DFT results

an interstitial Ni in organosilicate glass (SiCOH), CH3/Si = 1/3 (charge +2, mean over cells' lowest sites) was studied in DFT (r2SCAN) (remark: the glass is a bond-switching model), where its Ni Bader charge equals 1.36 e and its M_tot equals 2 μB. Within r2SCAN molecular dynamics, the recoil ejection of TiO from the surface of initially bare TiN(100), then modified (N replaced by 2 O: 5.6 per nm²) (kick along the outward normal to the group TiO as a whole with ligands that it shared with its neighbours, which has 3 Ti-N, 2 Ti-O and 1 O-Ti bonds to the surface and whose Ti lies 1.77 Å below the highest atom, 0.71 nm² cell at 0 K, one trajectory after a recoil of 13.95 eV) is found to have a potential energy change ΔV at 8.33 fs along the trajectory of 1.28 eV, a potential energy change ΔV at 17.35 fs along the trajectory of 3.44 eV, a potential energy change ΔV at 27.28 fs along the trajectory of 5.19 eV, a potential energy change ΔV at 38.16 fs along the trajectory of 6.13 eV, a potential energy change ΔV at 49.65 fs along the trajectory of 6.35 eV and a potential energy change ΔV at 62.89 fs along the trajectory of 6.86 eV. the aqueous Ge(OH)-OGeOH + HF reaction (Ge–O cleavage, GeO cluster model) (3 further explicit waters, etchant at 1 mol/L, associative path) was studied in ωB97M-V/C-PCM//B3LYP-D4 (remark: this method missed its lab check), where its G(reactant complex) − G(separated reactants) at 25 °C equals 26.0 kJ mol⁻¹, its Gibbs free energy of the first intermediate (adduct) relative to the separated reactants at 25 °C equals -34.6 kJ mol⁻¹, its ΔG(TS2, 2 H transfers) vs. separated reactants at 25 °C equals -5.3 kJ mol⁻¹, its relative Gibbs energy of the adduct INT2 (25 °C, separated reactants as zero) equals -21.0 kJ mol⁻¹, its free energy of the H-transfer transition state TS3 relative to the isolated reactants at 25 °C equals -17.5 kJ mol⁻¹ and its free energy of adduct intermediate IM3 with respect to the isolated reactants at 25 °C equals -26.1 kJ mol⁻¹. the reactant complex (RC) of the protolysis Sn(OH)2Cl2(g) + H2O(g) → Sn(OH)3Cl(g) + HCl(g) (singlet) was studied in r2SCAN-D4//ωB97X-D3(BJ) (remark: not checked against measurements), where its H − H(separated reactants) at 298 K equals -57.8 kJ mol⁻¹. Within RPBE//rev-vdW-DF2, HCOOH* dissociation to COOH* and H* on the Ir(111) surface at a Cp precoverage of 1.9 nm⁻² (1.61 nm² cell) (remark: the layer has a lower arrangement that the search missed; any barrier to entering the layer is left out) is found to have a TS energy vs. gas-phase reactant of 0.61 eV. Within HISS, O-site Cl in amorphous In-Ga mixed oxide ([In]:[Ga] = 1:5) (at an O site originally bonded to Ga at 1.87 Å, Ga at 1.91 Å, Ga at 1.92 Å) (remark: a learned potential made the glass; not checked against measurements; one site in one model; one of its charges may have a lower form; includes a lasting rearrangement of the glass) is found to have a (1+/1-) defect level below the bottom of the conduction band of -0.72 eV. Within DFT (LDA), monoclinic Hf0.5Zr0.5O2, space group P21/c, with Ba on 6.25% and W on 6.25% of cation sites (stress-free, one quasi-random Hf14Zr14Ba2W2O64 cell) (remark: not checked against measurements) is found to have a mean high-frequency relative permittivity of 5.29. A complex of a boron-for-aluminum substitution and a silicon-for-aluminum substitution in AlN (charge +1, C1 symmetry, local vibrational mode: the 2nd highest of 4) was studied in DFT (r2SCAN) (remark: may lie within the host's longitudinal optical band), where its kinetic energy distribution (KED) fraction for the B atom in the defect equals 0.51, its normalized kinetic energy distribution (KED) weight in the mode for a neighboring N atom 1.55 Å away from the defect's B equals 0.10, its mode kinetic energy fraction on N at 1.56 Å from the defect B atom (higher value of 2 such neighbors) equals 0.08, its mode kinetic energy fraction on N at 1.56 Å from the defect B atom (lower value of 2 such neighbors) equals 0.04 and its inclination to the c axis of the motion of the boron atom in the defect equals 27 degrees. Within HSE06 ΔSCF on r2SCAN+rVV10 geometries, a surface Zn atom (bonded to O and 2 F, and to Cl of the adsorbate; 0.1 Å below the adsorbate-free surface's top heavy atom) beside reacted TaCl5 (split into Cl4Ta (on F, O and Zn) and Cl (on Zn)) on ZnO(10-10) (wurtzite), fluorinated, 11.9 F per square nanometre (coverage 0.75 per nm²) (remark: its lab check passed, but had no case like this; the surface is metastable, as it has a lower form; other products may be lower) is found to have a ΔBE(Zn 2p3/2) vs. the substrate peak of 1.22 eV. Within transition-state theory with Eckart tunneling on PW6B95-D3(BJ)//ωB97X-D3(BJ), the vapor-phase ligand metathesis of HfCl4 with BBr3 giving HfBrCl3 and BBr2Cl (remark: not checked against measurements) is found to have a log10 k at 100 °C (high-pressure limit, k in cm³ molecule⁻¹ s⁻¹) of -16.0, a log10 k at 200 °C (high-pressure limit, k in cm³ molecule⁻¹ s⁻¹) of -15.7, a log10 k at 300 °C (high-pressure limit, k in cm³ molecule⁻¹ s⁻¹) of -15.6 and a log10 k at 400 °C (high-pressure limit, k in cm³ molecule⁻¹ s⁻¹) of -15.5. Within r2SCAN+rVV10, a 5-layer stack of MoSe2 in AbA BcB CaC BcB CaC stacking (sites lettered from the bottom, anions in capitals) (remark: not checked against measurements) is found to have a ΔV (electrostatic potential averaged over atomic sites, layer 2 − layer 1, counted from the bottom) of -40.4 mV, an interlayer charge transfer (electrons moving from layer 1 up to layer 2) of 1.41 ×10¹² cm⁻², a ΔV (electrostatic potential averaged over atomic sites, layer 3 − layer 2, counted from the bottom) of -47.5 mV, an interlayer charge transfer (electrons moving from layer 2 up to layer 3) of 1.52 ×10¹² cm⁻², a ΔV (electrostatic potential averaged over atomic sites, layer 4 − layer 3, counted from the bottom) of 45.8 mV and an interlayer charge transfer (electrons moving from layer 3 up to layer 4) of -1.54 ×10¹² cm⁻². neutral Si–O bond hydrolysis in SiF3–OSiH3 (SiO2 cluster model) in water (2 further explicit waters, in pure water, associative path) was studied in PBE0-D3(BJ)/SMD//B3LYP-D4 (remark: this method missed its lab check; the change with temperature is unreliable), where its log10 of the Eyring rate constant per bond (s⁻¹) in pure water at 80 °C equals 6.3 and its log10 of the Eyring rate constant per bond (s⁻¹) in pure water at 160 °C equals 5.9.